Calculated properties

formula & case & theory & remark & result \\
\hline
an O vacancy with added 2 H near the interface of amorphous HfO2 on amorphous SiO2 & 5.5 Å into the amorphous HfO2 from interface 1 & HISS & one site in one model; a metastable level in HSE06; the same calculation in HSE06 missed its lab check & +2/+1 trap level above the valence band edge of amorphous HfO$_{2}$ 5.58 eV; +1/0 trap level above the valence band edge of amorphous HfO$_{2}$ 2.94 eV \\
an O vacancy with added 2 H near the interface of amorphous HfO2 on amorphous Al2O3 & 0.1 Å into the amorphous Al2O3 from interface 1 & hybrid DFT (HSE06) & one site in one model; a metastable level; the passivant doesn't stay bonded at the defect; includes a wider rearrangement of the stack; this method missed its lab check & +4/+3 trap level above the valence band edge of amorphous HfO$_{2}$ 4.91 eV; +3/+2 trap level above the valence band edge of amorphous HfO$_{2}$ 1.51 eV \\